KRbS4Sb2 (space group C2, #5), (100) facet, 19.0 Å thin film by DFT (LDA) → calculated band gap 1.53 eV
B3TaV (space group Cmcm, #63) by optB88-vdW → calculated band gap 0.00 eV
FePt2 (space group I41/amd), (001) surface, 17.2 Å film by DFT-HSE06 → calculated band gap 0.00 eV
Ga3GeMn8 (space group Amm2, #38) by optPBE-vdW → calculated band gap 0.00 eV
L12 AgPt3, (311) facet, 3.6 Å thin film by DFT-HSE06 → calculated band gap 0.00 eV
Mo2NbS10Ta2 (space group Cm, #8) by r²SCAN+D3(BJ) → calculated band gap 0.00 eV
LiSnSr (space group P-6m2, #187) by DFT-r2SCAN → calculated band gap 0.00 eV
YGaN2 (space group P3m1), (11-20) surface, 7.0 Å film by HSEsol → calculated band gap 2.40 eV